According to transition-state theory on optB88-vdW//r²SCAN+rVV10 (no better than guessing on published processes), the initial uptake of MoOCl4 after the inhibitor aniline (100 Pa; a full layer wherever it stays) on bare Mo(110) vs. a-SiO2 (4.1 OH/nm²) (precursor at 10 Pa) (remark: r2SCAN+rVV10 missed its lab check on sticking probabilities; first steps on ideal surfaces, not a film's selectivity; one patch of a glass that a learned potential made; the slab has a lower form; this approach missed its lab check on selectivity; uptake on Mo(110) may be too high) has a log10(R_Mo(110)/R_SiO2) for uptake at 250 °C of 1.1 and a log10(R_Mo(110)/R_SiO2) for uptake at 400 °C of 1.9.